| Compound | Case | Theory | Remark | Reaction energy (electronic) [eV] | Gibbs reaction energy at 200 °C, all gases at 1 bar each [eV] | Gibbs reaction energy at 300 °C, all gases at 1 bar each [eV] | Gibbs reaction energy at 400 °C, all gases at 1 bar each [eV] |
|---|---|---|---|---|---|---|---|
| the reaction Cu(hfac)(vtms)(g) + 3/2 [AlI3]2(g) + 7/2 H2(g) → CuAl2(s) + Al(hfac)I2(g) + vtms(g) + 7 HI(g) | hfac: hexafluoroacetylacetonate, vtms: vinyltrimethylsilane, SiC5H12 | optB88-vdW//rev-vdW-DF2 | this method missed its lab check, putting depositions too far uphill | 6.02 | 3.53 | 3.07 | 2.62 |
| the reaction 2 Ru(CO)5(g) + 9 SiH2Cl2(g) → Ru2Si3(s) + 6 SiHCl3(g) + 10 CO(g) + 6 H2(g) | - | RPBE//rev-vdW-DF2 | this method missed its lab check, putting depositions too far uphill | 3.34 | -3.71 | -5.03 | -6.34 |